When a RhCo(001) slab (space group P2/m) (slab thickness = 18.9 Å) is calculated with r²SCAN, the calculated band gap is 0.00 eV. When Ni substituting for Co in PtCoO2 (space group R-3m) (25% Ni) is calculated with PBEsol+SOC, the net spin moment of the cell is 1.313 μB, the largest spin moment on one atom is 0.935 μB and the largest orbital moment on one atom, in size is 0.066 μB. When Cl substituting for Se (site 1 of 3) in La6BiSe5 (space group C2/m) (1 in 15) is calculated with r²SCAN, the density of states within about 0.4 eV of the Fermi level is 0.579 states/eV per atom. We ran r²SCAN+rVV10 on a neutral vacancy on the Mo sublattice (site 2 of 3) in Mo3VSeTe7 (space group P3m1) (36-atom supercell) and found that its mean outward shift of the defect site's first shell of neighbours is -0.058 Å and its largest shift of a host atom is 0.072 Å. When neutral interstitial O in VTaO4 (space group P2/c) (24-atom supercell) is calculated with GGA-PBEsol, the density of states within about 0.4 eV of the Fermi level is 0.290 states/eV per atom, the spin polarisation near the Fermi level is 94.76 %, the net spin moment of the cell is 6 μB and the largest spin moment on one atom is 1.293 μB. We ran r²SCAN+rVV10 on CoTi2Si2 (space group P4/mbm) and found that its density of states within about 0.4 eV of the Fermi level is 0.462 states/eV per atom. When FrTl2Cl3 (space group I4/mmm) is calculated with mBEEF, the hole mass (harmonic mean over directions) is 0.961 m_e. We ran r²SCAN on a Ta3Mo3C4(110) slab (space group P4mm) (slab thickness = 8.8 Å) and found that its surface energy is 1.74 J/m2. We ran LDA on a CaPdBN(100) slab (space group P4/nmm) (slab thickness = 13.1 Å) (remark: doubtful) and found that its work function is 3.63 eV. We ran r²SCAN on MgIn2Ga (space group I-4m2) and found that its volume is 22.3 Å³/atom. When Nb4CrN5 (space group I4/m) is calculated with HSE, the density of states within about 0.2 eV of the Fermi level is 0.271 states/eV per atom, the spin polarisation near the Fermi level is 13.50 % and the largest spin moment on one atom is 2.582 μB. When Zr3Te2 (space group I4/mmm) is calculated with BEEF-vdW, the density of states within about 0.4 eV of the Fermi level is 0.780 states/eV per atom. When a Cu-on-Ni substitution (3-fold site) in Ti4NbNi3Ge4 (space group Pm) (1 of 6 replaced) is calculated with r²SCAN, the lattice constant a is 6.481 Å, the lattice constant b is 3.643 Å, the lattice constant c is 7.471 Å, the mean distance from the doped site to its 3 nearest neighbours is 2.454 Å and the change in volume per atom is 0.561 %. When Ga6PSb4As (space group C2) is calculated with PET-OMat-S (machine-learned potential), the bulk modulus is 50 GPa. When Y4FeZn3 (space group P4/mmm) is calculated with HISS (remark: doubtful: the cells may be in different spin or electronic states, so their differences needn't come from the stated change), the density of states within about 0.4 eV of the Fermi level is 0.536 states/eV per atom, the spin polarisation near the Fermi level is 1.16 % and the largest spin moment on one atom is 3.470 μB. We ran r²SCAN on a Cd3S2Te(010) slab (space group Fdd2) (slab thickness = 12.8 Å) and found that its surface energy is 0.32 J/m2.